{"compound": "Ta₃W₃B₄", "space_group": "Cm", "method": "vdW-DF3-opt2", "DOS within ~0.4 eV of EF [states/eV per atom]": 0.330}